Within r2SCAN+rVV10, monoclinic ZrO2 (space group P21/c) is found to have a largest Brillouin scattering figure of merit n⁷p²/ρv of 230.4 10⁻⁹ m² s/kg, an orientation-averaged dn/dp of 2.62 10⁻³ per GPa, a max. stress optical coefficient (SOC) of 11.8 per TPa and a maximum M_2 (longitudinal acoustic mode) of 3.21 10⁻¹⁵ s³/kg.
Within DFT-r2SCAN, orthorhombic perovskite PrInO₃ is found to have a largest Brillouin scattering figure of merit n⁷p²/ρv of 20.5 10⁻⁹ m² s/kg, an orientation-averaged dn/dp of -1.67 10⁻³ per GPa, a max. stress optical coefficient (SOC) of 4.7 per TPa and a maximum M_2 (longitudinal acoustic mode) of 1.19 10⁻¹⁵ s³/kg.
Within DFT-r2SCAN, BaCa₇Br₈F₈ (space group Pmm2) is found to have a largest Brillouin scattering figure of merit n⁷p²/ρv of 266.7 10⁻⁹ m² s/kg, an orientation-averaged dn/dp of 34.83 10⁻³ per GPa, a max. stress optical coefficient (SOC) of 20.8 per TPa and a maximum M_2 (longitudinal acoustic mode) of 72.46 10⁻¹⁵ s³/kg.
Li₃AuS₂ (space group Ibam) was studied in r2SCAN+rVV10, where its largest Brillouin scattering figure of merit n⁷p²/ρv equals 1116.7 10⁻⁹ m² s/kg, its orientation-averaged dn/dp equals 21.40 10⁻³ per GPa, its max. stress optical coefficient (SOC) equals 30.87 per TPa and its maximum M_2 (longitudinal acoustic mode) equals 67.9 10⁻¹⁵ s³/kg.